First-principles data

At the PET-OMat-S (machine-learned potential) level, Co8Al (I4/mmm) shows a compression modulus of 165 GPa.

At the HSE06 level, neutral antisite Se on the Br sublattice in a sheet of PtSe2Br2 (20-atom cell) (remark: doubtful) shows a CBM depth below vacuum of 5.48 eV.

At the PBEsol+DMFT level, a neutral Ni vacancy (next to 8 Ni and 4 Pd) in Pd4Ni5 (I4/mmm) (27-atom cell) shows a maximum dynamically screened moment of a d shell in the paramagnetic state of 0.613 μB and a max. instantaneous d moment of 1.054 μB.

According to PBEsol, Nb at the vanadium position in L12 VPt3 (1 in 8) has a substitutional energy of -0.54 eV.

According to PBEsol, CsTl2NbTeSe3 (Cm) (remark: doubtful) has a conduction-band effective mass of 0.59 m_0.

At the PBEsol level, a neutral Rb vacancy in Rb2NaMnH6 (P-3m1) (60-atom cell) shows a theoretical maximum gap around the Fermi energy of 1.234 eV and a theoretical E_LUMO − E_HOMO of 0.000 eV.

At the LDA level, the (010) surface of AgInTiS3 (Cmcm) (22.7 Å film) shows a theoretical energy gap of 0.00 eV.

According to MACE-MPA-0 (machine-learned potential), LaY3LuP5 (Cm) has a G_VRH of 57.42 GPa, an aggregate Young's modulus Y (VRH) of 141.2 GPa, a highest phonon frequency at q = 0 for the cell used in the calculation of 282.5 cm⁻¹, a ν (Hill average) of 0.229, a polycrystalline longitudinal elastic wave velocity vl of 5.598 km/s and a S-wave velocity of the polycrystalline material of 3.318 km/s.

According to PBEsol, a CoAl3(100) slab (P42/mnm) (12.4 Å film) has a surface energy γ of 2.11 J/m2.

At the HSE06 level, a neutral Ni vacancy in Sc4Pd2NiZn (R-3m) (32-atom cell, from the pure elements) (remark: doubtful: it includes the strain energy of another functional's geometry) shows a defect formation energy of 1.29 eV.

According to r²SCAN, a neutral In vacancy in Sc2In2GaN5 (R-3m) (30-atom cell, from the pure elements) has a defect formation energy of 5.09 eV.

At the AM05 level, Sb at the Ge position (next to 5 Se and 1 Te) in Sn3Ge3Se5Te (Cm) (16.7% Sb) shows a theoretical E_LUMO − E_HOMO of 0.000 eV.

According to r²SCAN, the (100) surface of V7Mo2 (C2/m) (13.5 Å film) has an electronic DOS in a window of about ±0.2 eV centered on the Fermi energy of 1.210 states/eV per atom.

According to r2SCAN+D3(BJ)-ATM, a neutral Cu vacancy (12-fold site) in Cu5AlP (P4/mmm) (28-atom cell, from the pure elements) has a defect formation energy of 0.84 eV.

According to PBEsol, a WPt5Cu4(110) slab (P4/mmm) (5.9 Å film) has an electron work function of 5.31 eV.

At the optB86b-vdW level, Re at the Lu position in M-type lutetium tantalate (1 in 4) shows a M_tot per cell of 2 μB and a maximum site-projected spin moment of 1.661 μB.